Calculated properties

formula; symmetry; functional; remark; formation energy [eV atom⁻¹]; experimental value
Pd2Si (palladium silicide); Fm-3m; MS1; -; -0.63; Pd2Si (P-62m): formation enthalpy = -240 kJ/mol (298 K)
TaHfInC; P-3m1; HSE06; -; -0.67; -
PdZn2; P4/mmm; mBEEF; doubtful: it includes the strain energy of another functional's geometry; -0.40; -
TaGeSb; P4/nmm; PET-OMat-S (machine-learned potential); -; -0.19; -
Al5P2AsBi2; C2; LDA; -; -0.31; -
InPCl6; P312; vdW-DF-cx; -; -1.03; -
Ta2NbSnS8; Pmm2; TM; doubtful: it includes the strain energy of another functional's geometry; -0.88; -
CrVO4-type gallium phosphate; Cmcm; vdW-DF-C09; -; -2.22; GaPO4 (trigonal, P3121): formation enthalpy = -1413 kJ/mol